When TiCuAl4 (Cmmm, #65) is calculated with PBEsol (remark: without LO-TO splitting), the highest phonon wavenumber at q = 0 (without LO–TO splitting) is 400 1/cm.

We ran r²SCAN on ZnFeSb (P4/nmm, #129) (remark: doubtful: a missing or small moment may come from starting with too little spin, or none) and found that its softest optical mode frequency at q = 0 (negative if unstable) is 110.9 1/cm.

When NaSrP (P-62m, #189) is calculated with HSE06@PBE, the theoretical lowest direct bandgap is 2.143 eV.

We ran SCAN+rVV10 on ordered Ga0.6Al0.4P0.4Sb0.6 (R3m, #160) and found that its hole effective mass (harmonic mean over directions) is 0.129 m0.